First-principles data

When a vacancy of O at the 180° domain wall on (21-30) in wurtzite ZnO (an IDB* with a kink every 2½ cells, whose step moves those kinks, charge +2, one defect per 89 Å² of wall) is calculated with PBEsol on r²SCAN+rVV10 geometries (remark: not checked against measurements; uncorrected for its images' field, which can attract the wall), the energy barrier for the DW to step through the point defect, easy direction of motion is 0.165 eV, the activation energy of the single wall step that crosses the defect, taken in the harder direction is 0.168 eV, the overall DW propagation barrier across the defect site (easier direction) is 0.716 eV and the maximum cumulative energy rise as the domain wall passes the defect, harder direction is 0.782 eV.
We ran PBEsol on r²SCAN+rVV10 geometries on a vacancy of O at the 180° domain wall on (010) in polar orthorhombic (Pca21) ZrO2 (with the tetragonal pattern reversed and the polar layers in register, which is locally Pbca, charge 0, defect at (0.25, 0.25, 0.25) of the non-polar parent's cell, 4-fold O site, one defect per 54 Å² of wall, wall moving with oxygen crossing the cation plane) (remark: not checked against measurements) and found that its energy barrier for the DW to step through the point defect, easy direction of motion is 0.669 eV, its activation energy of the single wall step that crosses the defect, taken in the harder direction is 0.693 eV, its overall DW propagation barrier across the defect site (easier direction) is 0.678 eV, its maximum cumulative energy rise as the domain wall passes the defect, harder direction is 0.693 eV and its barrier to domain-wall motion in the defect-free reference, same wall area is 0.650 eV.
When an O-site vacancy at the (010)-plane 180° domain wall in Pca2₁ orthorhombic Hf0.5Zr0.5O2 (wall propagation by O passage through the cation plane, tetragonal mode flipped with zero polar-layer shift (local Pbca stacking), (001)-layered cations, defect charge +2, 3-fold O site at (0.25, 0.75, 0.25) of the nonpolar prototype cell, areal defect density 1/(53 Å²)) is calculated with LDA on r²SCAN+rVV10 geometries (remark: not checked against measurements; uncorrected for its images' field, which can attract the wall), the energy barrier for the DW to step through the point defect, easy direction of motion is 0.972 eV, the activation energy of the single wall step that crosses the defect, taken in the harder direction is 1.102 eV, the overall DW propagation barrier across the defect site (easier direction) is 1.141 eV and the maximum cumulative energy rise as the domain wall passes the defect, harder direction is 1.142 eV.
We ran r²SCAN+rVV10 on a vacancy of O at the 180° domain wall on (11-20) in R3c LiNbO3 (Y wall, q = +2, defect at rhombohedral fractional coordinates (0.875, 0.25, 0.625) of the non-polar parent, wall area per defect 82 Å²) (remark: not checked against measurements; uncorrected for its images' field, which can attract the wall) and found that its energy barrier for the DW to step through the point defect, easy direction of motion is 0.025 eV, its activation energy of the single wall step that crosses the defect, taken in the harder direction is 0.058 eV, its overall DW propagation barrier across the defect site (easier direction) is 0.357 eV and its maximum cumulative energy rise as the domain wall passes the defect, harder direction is 0.398 eV.